Computed values

compound & space group & case & theory & remark & result \\
\hline
IrAl & Pm$\bar{3}$m, no. 221 & Cl$_{\mathrm{i}}$ diffusion, highest-energy TS for 3D migration, Cl coordination: 4 Al + 2 Ir & DFT-r2SCAN & the real crystal is probably full of vacancies, unlike this ideal one & Cl Bader charge -1.05 e; chlorine atomic volume V from Bader partitioning 14.0 Å³ \\
bare Cu(111) & - & full inhibitor layer of p-toluidine (bound by toluidine → C7H8N* + ½ H2), 1.48 nm² cell, 4.0 molecules per nm² & RPBE//r²SCAN+rVV10 & r2SCAN+rVV10 missed its lab check on layers' densities and losses & average energy change of the reaction per molecule 1.42 eV; reaction energy for reinstating the most weakly bound molecule in the layer 1.84 eV \\
HfF$_{4}$(100) with one added HfF$_{4}$ unit & - & reaction Hf(py)* + pyridine(g) → Hf(py)2* (py = pyridine) at the added Hf atom (originally bonded to 6 F), surface unit cell of 1.52 nm² & ωB97M-V//r²SCAN+rVV10 & not checked against measurements & reaction energy of the ligand's uptake -1.69 eV \\
Ta(CH$_{3}$)Cl$_{4}$/Al$_{3}$Ta(110) (Al-terminated) & - & - & rev-vdW-DF2 & - & shortest Ta-Ta bond length at the adsorbate/surface interface 3.01 Å; shortest adsorbate-to-substrate Ta–Al bond distance 3.10 Å; shortest adsorbate-to-substrate Cl–Al bond distance 2.33 Å; d_Ta–C of the adsorbed species 2.27 Å; d_C–H of the adsorbed species 1.10 Å; largest Ta-Cl bond length inside the adsorbate 2.51 Å \\
interstitial hydrogen near the interface between amorphous SiO$_{2}$ and the underlying amorphous InGaZnO$_{4}$ & - & host a-InGaZnO$_{4}$, depth from interface 2: 6.0 Å, bonded neighbors: 1 O at q = +1, 1 In and 1 Zn at q = -1, Fermi level: VBM of a-InGaZnO$_{4}$, reservoir: H$_{2}$ molecules & DFT-r2SCAN & one site in one model; not checked against measurements & ΔH$_{f}$ (q = +1) -2.29 eV \\
B(NMe2)3 adsorbed on hydroxylated α-Al2O3(0001), with 15.3 bridging OH per nm² & - & undissociated, 0.73 molecules/nm² & r²SCAN+rVV10 & not checked against measurements & adsorption energy, defined as E(adsorbate/surface) − E(surface) − E(free adsorbate) -0.76 eV \\
(2×2) phase of fcc-site O on Ir(111) at 1/4 ML coverage & - & surface Ir atom (bonded to 9 Ir, and to O of the adsorbate; 1.2 Å below the adsorbate-free surface's top heavy atom) beside intact adsorbed acetylacetone (enol), areal coverage of 0.98 per square nanometer & r²SCAN+rVV10 & a bond of the surface opens & shortest Ir–Ir bond length 2.68 Å; largest bonded Ir–Ir distance 2.75 Å; Ir(surface)-O(adsorbate) bond distance 2.13 Å \\
zincblende gallium arsenide & - & interstitial Ru atom (Ru$_{\mathrm{i}}$), lowest-energy configuration for each charge state & DFT-HSE06 & - & E$_{f}$(strained) − E$_{f}$(unstrained) for q = +1 at E$_{F}$ = E$_{VBM}$, hydrostatic ΔV/V$_{0}$ = -1.5% 46 meV; E$_{f}$(strained) − E$_{f}$(unstrained) for q = +1 at E$_{F}$ = E$_{VBM}$, hydrostatic ΔV/V$_{0}$ = +1.5% -42 meV; change in defect formation energy at -2% biaxial strain in the (001) plane, most favorable orientation, charge state +1, Fermi level at the VBM 1 meV; change in defect formation energy at +2% biaxial strain in the (001) plane, most favorable orientation, charge state +1, Fermi level at the VBM -14 meV; E$_{form}$(ε = -1%) − E$_{form}$(ε = 0), uniaxial σ ∥ [110], q = +1, E$_{F}$ = E$_{V}$, lowest-energy orientation 40 meV; E$_{form}$(ε = +1%) − E$_{form}$(ε = 0), uniaxial σ ∥ [110], q = +1, E$_{F}$ = E$_{V}$, lowest-energy orientation -2 meV \\
NiSi$_{2}$ (nickel disilicide) & Fm$\bar{3}$m, no. 225 & free-standing (111) slab, 1.24 nm thick,, 12 atomic layers thick, terminated on each side by Si 0.78 Å above the next Ni plane before relaxation, ordered top-side O adsorption at 8×10¹⁴ atoms/cm², [1$\bar{2}$1] transport at 300 K & DFT-r2SCAN & not checked against measurements & ballistic conductance per unit width G/W 7.11 G₀/nm; area-specific ballistic conductance G$_{bal}$/A 0.443 ×10¹⁵ S/m²; ballistic conductance per unit area relative to bulk 0.775; σ/σ$_{bulk}$ in the constant relaxation time approximation with τ = τ$_{bulk}$ 0.614; fraction of the adsorbate-free film's ballistic conductance along the same lattice direction 0.904 \\
polar orthorhombic (Pca21) ZrO2 & - & (111) film at -3% biaxial strain & DFT-r2SCAN & not checked against measurements & theoretical VBM–CBM gap 4.45 eV \\
adsorbate-free β-Ga$_{2}$O$_{3}$(010) & - & ligand transfer O* + SiF4 → O-SiF3* + F*, which hands F to a top Ga atom (originally bonded to 3 O), surface unit cell of 1.37 nm² & r²SCAN+rVV10 & not checked against measurements; the surface is metastable, as it has a lower form & binding energy of the reactant on the surface before reaction (negative if bound) -2.13 eV; energy of the product relative to the separated reactants -2.20 eV; reaction energy from the separated reactants to the product, at the best site found -2.64 eV \\
isolated neutral Nb–In atom pair & - & lowest-lying state found, unrestricted orbitals & scalar-relativistic PBE0 & unlike r2SCAN's & difference between the numbers of majority- and minority-spin electrons at 0.4 Å 2; difference between the numbers of majority- and minority-spin electrons at 0.45 Å 2; difference between the numbers of majority- and minority-spin electrons at 1.6 Å 2 \\